Calculated properties

clean (0001) facet of Ru, reaction [C3H4F3S]* + Ru(EtCp)2 → EtCp* + [C3H4F3S]Ru(EtCp) (Ru(EtCp)2 = bis(ethylcyclopentadienyl)ruthenium) at a full inhibitor layer of CF3C2H4SH (bound by CF3C2H4SH → C3H4SF3* + ½ H2; 5.7 per nm²), 1.57 nm² supercell, gas pressure 10 Pa by transition-state theory on optB88-vdW//r2SCAN+rVV10 (remark: not checked against measurements; an inhibitor lifts off the surface, over an unknown barrier; from a constrained structure, not a true saddle; includes a rearrangement of the surface; its electronic state is in doubt; the top may be a constrained point on the way into the layer; with estimated vibrations) -> log10 of the rate constant of the reaction from the adsorbed state in s⁻¹ (250 °C) -55.4